Computed values

We ran r2SCAN on Y2RhGe in P21/m and found that its bulk resistivity times mean free path along the axis where the product is largest is 33.0 ×10⁻¹⁶ Ω m². We ran r2SCAN on Y3Cu4Zn4 in Immm, orthorhombic and found that its plasma energy is 5.05 eV, its root mean square (RMS) electron velocity on the Fermi surface is 5.38 ×10⁵ m/s, its bulk resistivity × electron mean free path is 11.0 ×10⁻¹⁶ Ω m², its min. plasma freq. is 4.27 eV, its largest principal plasma frequency is 5.41 eV and its resistivity scaling figure of merit ρλ for the best axis is 9.39 ×10⁻¹⁶ Ω m².